Simulation summary

According to vdW-DF-cx, simple cubic elemental tin (remark: doubtful) has a density of states within about 0.2 eV of the Fermi level of 0.577 states/eV per atom.

According to PBE, manganous oxide in #166 (uniaxial strain ε = +2% along [11-20]) has a mean electron mass of 0.33 m_e.

At the PET-MAD-S 1.6 (machine-learned potential) level, Ba2SnTiO6 in #225 (uniaxial strain ε = -3% along [110]) shows a volume of 13.2 Å³/atom.

At the PBEsol level, cotunnite (plumbous chloride) in #62 shows a hole mass (harmonic mean over directions) of 1.641 m_e.